{"compound": "FeVP2O8F2", "space_group": "#2", "method": "SCAN+rVV10", "highest spin magnetic moment among all atomic sites [Bohr magnetons]": 4.220}
{"compound": "KICl2", "space_group": "C2/c", "system": "(001) surface, 8.7 Å film", "method": "HSE06", "average nearest-neighbour interatomic distance [Å]": 2.689, "slab thickness d between the centres of the outermost atoms [Å]": 6.519, "shortest interatomic distance [Å]": 2.509}
{"compound": "Ba2VSe3S", "space_group": "P21", "method": "r2SCAN", "V/N [A^3/atom]": 30.3}
{"compound": "CoPSe", "space_group": "Pbca", "system": "(001) surface, 11.1 Å film", "method": "r2SCAN", "electron affinity χ [eV]": 4.56}
{"compound": "Co3Ge2(10-11) surface", "space_group": "#166", "system": "12.5 Å thick", "method": "PBEsol", "average nearest-neighbour interatomic distance [Å]": 2.369, "slab thickness d between the centres of the outermost atoms [Å]": 11.43, "shortest interatomic distance [Å]": 2.341}
{"compound": "HoAu2(001) surface", "space_group": "#139", "system": "4.5 Å thick", "method": "HSE06", "WF [eV]": 4.32}
{"compound": "Mg5In2Ga(100) surface", "space_group": "#139", "system": "4.5 Å thick", "method": "r2SCAN", "theoretical band gap [eV]": 0.00}
{"compound": "Nb2W2Se5Te3", "space_group": "#1", "system": "substitutional Bi on the Te site (site 3 of 3), 1-in-6 replacement", "method": "r2SCAN+D3(BJ)", "D(E) averaged from about 0.4 eV below to about 0.4 eV above E_F [states/eV per atom]": 0.434}
{"compound": "Sr2Cu", "space_group": "I4/mcm", "system": "(101) surface, 10.3 Å film", "method": "HISS", "theoretical band gap [eV]": 0.00}
{"compound": "SrCaRh2Ge2", "space_group": "#99", "system": "substitutional Pb on the Ge site (site 2 of 2), 12.5% Pb-doped", "method": "vdW-DF3-opt1", "D(E) averaged from about 0.4 eV below to about 0.4 eV above E_F [states/eV per atom]": 0.599}
{"compound": "ZrSe3", "space_group": "P21/m", "system": "Sn substituting for Se (site 2 of 3), 1 in 24", "method": "vdW-DF3-opt1", "remark": "doubtful: it includes the strain energy of another functional's geometry", "substitution energy E_sub [eV]": 0.29}
{"compound": "Y3Ru2Ge4", "space_group": "C2/m", "method": "HSE06", "remark": "doubtful: it includes the strain energy of another functional's geometry", "enthalpy of formation [eV atom⁻¹]": -0.89}
{"compound": "Cu3ZnSn2O6", "space_group": "#99", "method": "rev-vdW-DF2", "theoretical band gap [eV]": 0.00}
{"compound": "TaMoIr2", "space_group": "P4/mmm", "system": "neutral Ir vacancy, 32-atom cell", "method": "vdW-DF2", "D(E) averaged from about 0.4 eV below to about 0.4 eV above E_F [states/eV per atom]": 0.889}
{"compound": "Ta5Rh", "space_group": "#65", "method": "HSE06", "D(E) averaged from about 0.2 eV below to about 0.2 eV above E_F [states/eV per atom]": 0.556}
{"compound": "Ga8PAs6Sb", "space_group": "#6", "system": "neutral P antisite on the Ga site (site 7 of 8), pure-element reservoirs, 32-atom supercell", "method": "LDA", "remark": "doubtful: it includes the strain energy of another functional's geometry", "E_f [eV]": 2.02}